crystal; case; method; remark; Zn 1s binding energy shift without final-state effects, relative to the Zn average in the defect-free film [eV]; Zn 1s binding energy shift in the initial-state approximation, relative to the same atom without the defect [eV]
low-density amorphous structure of InGaZnO4 at 4.75 grams per cubic centimetre; "Zn atom (bonded to 4 O; 3.11 Å from the defect) at an O vacancy holding one H (charge -1; as H on metal; the missing O was bonded to 2 In and 1 Ga; nearest metals Ga at 1.9 Å, In at 2.0 Å, In at 3.1 Å, Zn at 3.1 Å and In at 3.8 Å)"; r2SCAN; "not checked against measurements; a learned potential made the glass; it may ionize in a larger cell; metals trap two of the electrons, and in HSE06 such forms are almost never as stable as charge +1; without the cell's charged background, about 0.2 eV higher per unit of positive charge; with the core hole its sign may differ"; -0.41; -0.25